At the PBEsol+DMFT level, a sheet of AuCoF6 (P-1) (2 layers) shows a largest long-lived d-shell local moment in the paramagnetic state of 3.768 μ_B and a largest instantaneous d-shell magnetic moment of 3.797 μ_B.
At the DFT (PBEsol) level, the (11-20) surface of U2SbN2 (P-3m1) (3.8 Å film) shows a mean nearest-neighbor separation of 2.290 Å, a slab thickness d between the centres of the outermost atoms of 2.323 Å and a shortest nearest-neighbor distance of 2.095 Å.